Calculated properties

- FeV2S6 (C2/m), +1% uniaxial strain along [010]: rev-vdW-DF2 density of states N(E) averaged over approximately EF ± 0.2 eV 0.388 states/eV per atom, total energy per atom referenced to zero strain 0.790 meV per atom, uniaxial stress (+ tensile, − compressive) 1.507 GPa
- AlB2-type ZrB2 (P6/mmm), -2% uniaxial strain along [1-100]: DFT-PBEsol calculated band-gap energy 0.0 eV